{"compound": "3C-carborundum", "system": "point defect Pb(C), q = +3, 3 unpaired spins", "method": "DFT-PBEsol", "remark": "its small supercell probably lowers the symmetry; from a small supercell, whose images affect the defect strongly", "on-site IFC of Pb (softest axis) [eV/Å²]": 15.9, "intermediate principal on-site spring constant k_mid of lead [eV/Å²]": 15.9, "largest eigenvalue of the on-site force-constant matrix of Pb [eV/Å²]": 16.0}